Formula, Theory, Remark, Result, measured
"In₀.₀₆₂₅Al₀.₅₆₂₅Ga₀.₃₇₅N/Al₀.₈₇₅Ga₀.₁₂₅N heterostructure, (0001) orientation, at the in-plane lattice constant of GaN", HSE06 + SOC, this method failed a lab check: barrier for holes, valence band step from Al₀.₈₇₅Ga₀.₁₂₅N to In₀.₀₆₂₅Al₀.₅₆₂₅Ga₀.₃₇₅N 0.194 eV, -
"Ge/AlAs₀.₇₅P₀.₂₅ heterostructure, (110) orientation, at the in-plane lattice constant of Ge", HSE06 + SOC, -, valence band step from AlAs₀.₇₅P₀.₂₅ to Ge 1.342 eV; computed bandgap of Ge 0.716 eV; computed bandgap of AlAs₀.₇₅P₀.₂₅ 1.983 eV, -
"β-In₀.₂₅Ga₁.₇₅O₃/β-Al₀.₅In₀.₅GaO₃ heterostructure, (010) orientation, at the in-plane lattice constant of β-Ga₂O₃", a dielectric-dependent hybrid + SOC, this method failed a lab check: barrier for holes, valence band step from β-Al₀.₅In₀.₅GaO₃ to β-In₀.₂₅Ga₁.₇₅O₃ -0.257 eV, -
CdS0.375Se0.5625Te0.0625/GaSb on GaSb(110), HSE06 + SOC, -, valence band step from GaSb to CdS₀.₃₇₅Se₀.₅₆₂₅Te₀.₀₆₂₅ -1.464 eV; computed bandgap of CdS₀.₃₇₅Se₀.₅₆₂₅Te₀.₀₆₂₅ 1.384 eV; computed bandgap of GaSb 0.593 eV, -
"ZnS₀.₀₆₂₅Se₀.₉₃₇₅/AlAs heterostructure, (110) orientation, at the in-plane lattice constant of GaAs", HSE06 + SOC, -, valence band step from AlAs to ZnS₀.₀₆₂₅Se₀.₉₃₇₅ -0.539 eV; computed bandgap of ZnS₀.₀₆₂₅Se₀.₉₃₇₅ 2.326 eV; computed bandgap of AlAs 1.969 eV, -
GaN/In0.1875Al0.6875Ga0.125N on GaN(0001), HSE06 + SOC, this method failed a lab check: barrier for holes, valence band step from In₀.₁₈₇₅Al₀.₆₈₇₅Ga₀.₁₂₅N to GaN 0.324 eV, -
"Mg₀.₀₆₂₅Zn₀.₉₃₇₅O/Mg₀.₃₁₂₅Zn₀.₆₈₇₅O heterostructure, (0001) orientation, at the in-plane lattice constant of GaN", HSE06 + SOC, this method failed a lab check: barrier for holes, valence band step from Mg₀.₃₁₂₅Zn₀.₆₈₇₅O to Mg₀.₀₆₂₅Zn₀.₉₃₇₅O 0.211 eV, -
"In₀.₀₆₂₅Al₀.₃₇₅Ga₀.₅₆₂₅N/Al₀.₆₈₇₅Ga₀.₃₁₂₅N heterostructure, (0001) orientation, at the in-plane lattice constant of GaN", HSE06 + SOC, this method failed a lab check: barrier for holes, valence band step from Al₀.₆₈₇₅Ga₀.₃₁₂₅N to In₀.₀₆₂₅Al₀.₃₇₅Ga₀.₅₆₂₅N 0.208 eV, -
"KTaO₃/CaSnO₃ heterostructure, (001) orientation, at the in-plane lattice constant of SrTiO₃", a dielectric-dependent hybrid + SOC, -, valence band step from CaSnO₃ to KTaO₃ 0.525 eV; computed bandgap of KTaO₃ 3.854 eV; computed bandgap of CaSnO₃ 5.189 eV, -
"InAs/In₀.₃₁₂₅Ga₀.₆₈₇₅As₀.₃₁₂₅Sb₀.₆₈₇₅ heterostructure, (001) orientation, at the in-plane lattice constant of InAs", HSE06 + SOC, -, valence band step from In₀.₃₁₂₅Ga₀.₆₈₇₅As₀.₃₁₂₅Sb₀.₆₈₇₅ to InAs -0.484 eV; computed bandgap of InAs 0.300 eV, -
"K₀.₅Na₀.₅SbO₃/K₀.₅Na₀.₅TaO₃ heterostructure, (001) orientation, at the in-plane lattice constant of K₀.₅Na₀.₅SbO₃", a dielectric-dependent hybrid + SOC, -, valence band step from K₀.₅Na₀.₅TaO₃ to K₀.₅Na₀.₅SbO₃ -0.397 eV; computed bandgap of K₀.₅Na₀.₅SbO₃ 2.577 eV; computed bandgap of K₀.₅Na₀.₅TaO₃ 4.019 eV, -
"AgSbO₃/KTa₀.₅Sb₀.₅O₃ heterostructure, (001) orientation, at the in-plane lattice constant of AgSbO₃", a dielectric-dependent hybrid + SOC, -, valence band step from KTa₀.₅Sb₀.₅O₃ to AgSbO₃ 1.285 eV; computed bandgap of AgSbO₃ 1.001 eV; computed bandgap of KTa₀.₅Sb₀.₅O₃ 5.495 eV, -
"In₀.₀₆₂₅Al₀.₉₃₇₅As₀.₂₅Sb₀.₇₅/ZnS₀.₁₂₅Te₀.₈₇₅ heterostructure, (110) orientation, at the in-plane lattice constant of ZnS₀.₁₂₅Te₀.₈₇₅", HSE06 + SOC, -, valence band step from ZnS₀.₁₂₅Te₀.₈₇₅ to In₀.₀₆₂₅Al₀.₉₃₇₅As₀.₂₅Sb₀.₇₅ 0.445 eV; computed bandgap of In₀.₀₆₂₅Al₀.₉₃₇₅As₀.₂₅Sb₀.₇₅ 1.342 eV; computed bandgap of ZnS₀.₁₂₅Te₀.₈₇₅ 1.927 eV, -
Zn0.0625Mg0.9375S0.4375Se0.5625/In0.8125Al0.1875As0.125P0.875 on ZnS0.375Te0.625(110), HSE06 + SOC, -, valence band step from In₀.₈₁₂₅Al₀.₁₈₇₅As₀.₁₂₅P₀.₈₇₅ to Zn₀.₀₆₂₅Mg₀.₉₃₇₅S₀.₄₃₇₅Se₀.₅₆₂₅ -1.543 eV; computed bandgap of Zn₀.₀₆₂₅Mg₀.₉₃₇₅S₀.₄₃₇₅Se₀.₅₆₂₅ 3.637 eV; computed bandgap of In₀.₈₁₂₅Al₀.₁₈₇₅As₀.₁₂₅P₀.₈₇₅ 1.672 eV, -
"In₀.₁₂₅Ga₀.₈₇₅N/In₀.₁₂₅Al₀.₈₇₅N heterostructure, (101̄0) orientation, at the in-plane lattice constant of GaN", HSE06 + SOC, this method failed a lab check: barrier for holes, valence band step from In₀.₁₂₅Al₀.₈₇₅N to In₀.₁₂₅Ga₀.₈₇₅N 0.548 eV, -
"Ge/In₀.₁₂₅Ga₀.₈₇₅As₀.₅₆₂₅P₀.₄₃₇₅ heterostructure, (110) orientation, at the in-plane lattice constant of AlAs₀.₈₇₅P₀.₁₂₅", HSE06 + SOC, -, valence band step from In₀.₁₂₅Ga₀.₈₇₅As₀.₅₆₂₅P₀.₄₃₇₅ to Ge 0.741 eV; computed bandgap of Ge 0.698 eV; computed bandgap of In₀.₁₂₅Ga₀.₈₇₅As₀.₅₆₂₅P₀.₄₃₇₅ 1.563 eV, -
"SrSnO₃/Ba₀.₅Sr₀.₅HfO₃ heterostructure, (001) orientation, at the in-plane lattice constant of Ba₀.₅Sr₀.₅HfO₃", a dielectric-dependent hybrid + SOC, -, valence band step from Ba₀.₅Sr₀.₅HfO₃ to SrSnO₃ -0.137 eV; computed bandgap of SrSnO₃ 3.923 eV; computed bandgap of Ba₀.₅Sr₀.₅HfO₃ 6.000 eV, -
"β-AlGaO₃/β-AlIn₀.₅Ga₀.₅O₃ heterostructure, (2̄01) orientation, at the in-plane lattice constant of β-Ga₂O₃", a dielectric-dependent hybrid + SOC, this method failed a lab check: barrier for holes, valence band step from β-AlIn₀.₅Ga₀.₅O₃ to β-AlGaO₃ -0.406 eV, -
"β-Al₀.₅In₀.₂₅Ga₁.₂₅O₃/β-Ga₂O₃ heterostructure, (001) orientation, at the in-plane lattice constant of β-Ga₂O₃", a dielectric-dependent hybrid + SOC, this method failed a lab check: barrier for holes, valence band step from β-Ga₂O₃ to β-Al₀.₅In₀.₂₅Ga₁.₂₅O₃ 0.067 eV, -
"BiScO₃/LaAl₀.₂₅Sc₀.₇₅O₃ heterostructure, (001) orientation, at the in-plane lattice constant of K₀.₅Na₀.₅TaO₃", a dielectric-dependent hybrid + SOC, -, valence band step from LaAl₀.₂₅Sc₀.₇₅O₃ to BiScO₃ 0.911 eV; computed bandgap of BiScO₃ 3.610 eV; computed bandgap of LaAl₀.₂₅Sc₀.₇₅O₃ 6.293 eV, -
"β-AlGaO₃/β-AlIn₀.₂₅Ga₀.₇₅O₃ heterostructure, (2̄01) orientation, at the in-plane lattice constant of β-AlGaO₃", a dielectric-dependent hybrid + SOC, this method failed a lab check: barrier for holes, valence band step from β-AlIn₀.₂₅Ga₀.₇₅O₃ to β-AlGaO₃ -0.223 eV, -
In0.125Ga0.875N/Al0.375Ga0.625N on GaN(0001), HSE06 + SOC, this method failed a lab check: barrier for holes, valence band step from Al₀.₃₇₅Ga₀.₆₂₅N to In₀.₁₂₅Ga₀.₈₇₅N 0.374 eV, -
"SrSn₀.₅Ti₀.₅O₃/Sr₀.₅Pb₀.₅TiO₃ heterostructure, (001) orientation, at the in-plane lattice constant of SrTiO₃", a dielectric-dependent hybrid + SOC, -, valence band step from Sr₀.₅Pb₀.₅TiO₃ to SrSn₀.₅Ti₀.₅O₃ -1.452 eV; computed bandgap of SrSn₀.₅Ti₀.₅O₃ 5.305 eV; computed bandgap of Sr₀.₅Pb₀.₅TiO₃ 2.535 eV, -
"SrHfO₃/LaInO₃ heterostructure, (001) orientation, at the in-plane lattice constant of SrHfO₃", a dielectric-dependent hybrid + SOC, -, valence band step from LaInO₃ to SrHfO₃ -0.635 eV; computed bandgap of SrHfO₃ 6.437 eV; computed bandgap of LaInO₃ 4.844 eV, -
"KTaO₃/BiSc₀.₅Lu₀.₅O₃ heterostructure, (001) orientation, at the in-plane lattice constant of KTaO₃", a dielectric-dependent hybrid + SOC, -, valence band step from BiSc₀.₅Lu₀.₅O₃ to KTaO₃ -1.045 eV; computed bandgap of KTaO₃ 3.775 eV; computed bandgap of BiSc₀.₅Lu₀.₅O₃ 3.617 eV, -
"AgNbO₃/Ba₀.₅Ca₀.₅Hf₀.₇₅Ge₀.₂₅O₃ heterostructure, (001) orientation, at the in-plane lattice constant of Ba₀.₅Ca₀.₅Hf₀.₇₅Ge₀.₂₅O₃", a dielectric-dependent hybrid + SOC, -, valence band step from Ba₀.₅Ca₀.₅Hf₀.₇₅Ge₀.₂₅O₃ to AgNbO₃ 1.088 eV; computed bandgap of AgNbO₃ 2.225 eV; computed bandgap of Ba₀.₅Ca₀.₅Hf₀.₇₅Ge₀.₂₅O₃ 6.196 eV, -
"ZnSe/GaAs heterostructure, (110) orientation, at the in-plane lattice constant of GaAs", HSE06 + SOC, -, valence band step from GaAs to ZnSe -0.956 eV; computed bandgap of ZnSe 2.318 eV; computed bandgap of GaAs 1.304 eV, "the interface of GaAs with ZnSe: valence band offset = 0.94 eV (GaAs's edge is the higher, (110) face, ZnSe grown on GaAs, XPS)"
Al0.8125Ga0.1875N/Al0.25Ga0.75N on AlN(0001), HSE06 + SOC, this method failed a lab check: barrier for holes, valence band step from Al₀.₂₅Ga₀.₇₅N to Al₀.₈₁₂₅Ga₀.₁₈₇₅N -0.557 eV, -
"Cd₀.₇₅Mg₀.₂₅Se/GaSb heterostructure, (110) orientation, at the in-plane lattice constant of GaSb", HSE06 + SOC, -, valence band step from GaSb to Cd₀.₇₅Mg₀.₂₅Se -1.675 eV; computed bandgap of Cd₀.₇₅Mg₀.₂₅Se 1.810 eV; computed bandgap of GaSb 0.593 eV, -
La0.5Bi0.5ScO3/KTaO3 on PbTiO3(001), a dielectric-dependent hybrid + SOC, -, valence band step from KTaO₃ to La₀.₅Bi₀.₅ScO₃ 1.141 eV; computed bandgap of La₀.₅Bi₀.₅ScO₃ 3.769 eV; computed bandgap of KTaO₃ 3.826 eV, -
"Al₀.₅Ga₀.₅N/Al₀.₁₈₇₅Ga₀.₈₁₂₅N heterostructure, (0001) orientation, at the in-plane lattice constant of AlN", HSE06 + SOC, this method failed a lab check: barrier for holes, valence band step from Al₀.₁₈₇₅Ga₀.₈₁₂₅N to Al₀.₅Ga₀.₅N -0.291 eV, -
"Ca₀.₅Pb₀.₅Zr₀.₂₅Ti₀.₇₅O₃/CaSnO₃ heterostructure, (001) orientation, at the in-plane lattice constant of NdScO₃", a dielectric-dependent hybrid + SOC, -, valence band step from CaSnO₃ to Ca₀.₅Pb₀.₅Zr₀.₂₅Ti₀.₇₅O₃ 1.960 eV; computed bandgap of Ca₀.₅Pb₀.₅Zr₀.₂₅Ti₀.₇₅O₃ 2.421 eV; computed bandgap of CaSnO₃ 4.693 eV, -